Computed values

formula  symmetry  theory  result  experiment
TlBiSeS  R3m, no. 160  r²SCAN+rVV10  mean Bader basin volume (Tl) 29.9 Å³; mean Bader basin volume (Bi) 23.1 Å³; mean Bader basin volume (Se) 31.6 Å³; mean Bader basin volume (S) 27.9 Å³  -
RbSb(SO4)F2  Pna21  r²SCAN  electron mass (along c) 1.4 m_e; electron mass (along b) 10 m_e; electron mass (along a) 18 m_e  -
Er2B2O5Cl2  Pbam  r²SCAN  mean electron effective mass 1.40 m_e  -
CdPtUO6  P-31c, no. 163  r²SCAN  mean Bader basin volume (Cd) 14.5 Å³; mean Bader basin volume (Pt) 12.6 Å³; mean Bader basin volume (U) 14.3 Å³; mean Bader basin volume (O) 13.2 Å³  -
Nb4InC2P  P-6m2, no. 187  r²SCAN  nearest neighbours (Nb–C) 2.18 Å; nearest neighbours (Nb–P) 2.55 Å; nearest neighbours (Nb–In) 3.05 Å  -
In2Ta3Se6  P-6m2, no. 187  r²SCAN+rVV10  density 8.35 g/cm³  -
RuO(SO4)  C2/c, no. 15  HSE06  theoretical band gap 2.16 eV  -
Sr2Ga3Si2  C2/m, no. 12  r²SCAN  plasma frequency 3.70 eV; rms Fermi velocity 5.83 ×10⁵ m/s; resistivity times mean free path 22.0 ×10⁻¹⁶ Ω m²; lowest plasma frequency 2.95 eV; highest plasma frequency 4.19 eV; resistivity times mean free path along best axis 18.0 ×10⁻¹⁶ Ω m²  -
CaCu4Al6  P-6m2, no. 187  r²SCAN  states at the Fermi level per eV per atom of its element (Ca 3d) 0.29; states at the Fermi level per eV per atom of its element (Cu 3d) 0.059; states at the Fermi level per eV per atom of its element (Al 3p) 0.26  -
Y2Nb2Ge2C  I4/mmm, no. 139  r²SCAN  interband ε2 (0.5 eV) 34; interband ε2 (0.75 eV) 27; interband ε2 (1 eV) 28; interband ε2 (1.25 eV) 32; interband ε2 (1.5 eV) 21; interband ε2 (2 eV) 15  -
Sr4Ca4Mg  I4/mmm, no. 139  r²SCAN  states at the Fermi level 1.27 per eV per atom  -
BaAu2Al2  C2/c  r²SCAN  plasma frequency 3.16 eV; rms Fermi velocity 5.06 ×10⁵ m/s; resistivity times mean free path 27.7 ×10⁻¹⁶ Ω m²; lowest plasma frequency 2.76 eV; highest plasma frequency 3.65 eV; resistivity times mean free path along best axis 22.1 ×10⁻¹⁶ Ω m²  -
Y2Pd3PtIn2  P3m1, no. 156  r²SCAN  mean Bader basin volume (Y) 15.2 Å³; mean Bader basin volume (Pd) 22.0 Å³; mean Bader basin volume (Pt) 25.3 Å³; mean Bader basin volume (In) 20.0 Å³  -
Sc6BiP2S3  C2/m  r²SCAN  plasma frequency 3.27 eV; rms Fermi velocity 4.57 ×10⁵ m/s; resistivity times mean free path 22.2 ×10⁻¹⁶ Ω m²; lowest plasma frequency 2.32 eV; highest plasma frequency 3.92 eV; resistivity times mean free path along best axis 16.2 ×10⁻¹⁶ Ω m²  -
Ag4Au5  I4/mmm, no. 139  r²SCAN  electrons per atom (filled shells, Ag 4d) 9.9; band centre from the Fermi level (filled shells, Ag 4d) -4.63 eV; electrons per atom (filled shells, Au 5d) 9.8; band centre from the Fermi level (filled shells, Au 5d) -4.30 eV  -
Th2S3-type Ti2O3  -  HSE06  theoretical band gap 1.44 eV  Ti2O3 (R-3c): band gap 0.1 eV
Zr3V2Ga3  P6_3/mcm, no. 193  r²SCAN  mean Bader basin volume (Zr) 17.2 Å³; mean Bader basin volume (V) 13.3 Å³; mean Bader basin volume (Ga) 21.6 Å³  -
Sc10Ge3Te3  P-62m, no. 189  r²SCAN  net magnetic moment 0.20 μB/atom  -
Pt2GeSi  P21/m  r²SCAN  nearest neighbours (Pt–Si) 2.40 Å; nearest neighbours (Pt–Ge) 2.51 Å  -
BaHfTe3  Pnma, no. 62  r²SCAN+rVV10  mean Bader charge (Ba) 1.40 e; mean Bader charge (Hf) 1.86 e; mean Bader charge (Te) -1.09 e  -
La3Al2Si4  C2/m, no. 12  r²SCAN  elastic constant (C46) 12.1 GPa  -
Rb2PtF6  P-3m1  HSE06  theoretical least direct gap 4.93 eV; theoretical band gap with spin-orbit coupling 4.72 eV; theoretical least direct gap with spin-orbit coupling 4.72 eV  -
NdNiGe3  Cmmm, no. 65  r²SCAN  interband ε2 (0.5 eV) 32; interband ε2 (0.75 eV) 28; interband ε2 (1 eV) 23; interband ε2 (1.25 eV) 28; interband ε2 (1.5 eV) 24; interband ε2 (2 eV) 21  -
NpPu2F8  C2/m  r²SCAN+U  sizes of spin moments (with spin-orbit coupling, Np) 3.39 μB; sizes of spin moments (with spin-orbit coupling, Pu) 4.71 μB; net spin moment (with spin-orbit coupling) 14.62 μB per formula unit  -
TiSb  P6_3/mmc, no. 194  r²SCAN  nearest neighbours (Ti–Sb) 2.76 Å  -
LaNiAg2  Cmcm, no. 63  r²SCAN  unscreened plasma energy of free electrons 3.60 eV; least unscreened plasma energy over polarisations 2.44 eV; lowest plasmon 10.24 eV; plasmonic quality −ε1/ε2 at 633 nm 0.02; sunlight absorbed by an opaque piece 42 %; daylight through a 10 nm film 28 %  -
Ag2Ir3O8  C2/m, no. 12  r²SCAN  states at the Fermi level per eV per atom of its element (Ag 4d) 0.21; states at the Fermi level per eV per atom of its element (Ir 5d) 0.85; states at the Fermi level per eV per atom of its element (O 2p) 0.28  -
Mg3TcH7  P6_3/mmc, no. 194  r²SCAN  distance to the next valence band 0.00 eV  -
Rb4AuHBr2  P2/m, no. 10  r²SCAN+rVV10 shifted to the HSE06 gap  refractive index at 589 nm (perpendicular to the bc plane) 1.78; refractive index at 589 nm (along c) 1.79; refractive index at 589 nm (along b) 1.80  -
Rb2TlHoF6  I4/m, no. 87  r²SCAN  mean Bader basin volume (Rb) 28.1 Å³; mean Bader basin volume (Tl) 29.1 Å³; mean Bader basin volume (Ho) 12.9 Å³; mean Bader basin volume (F) 17.8 Å³  -
Sc4BiP3  P6_3/mmc, no. 194  r²SCAN  bulk modulus 91 GPa  -
InSn3  Immm, no. 71  r²SCAN  resistivity times mean free path along worst axis 10.3 ×10⁻¹⁶ Ω m²  -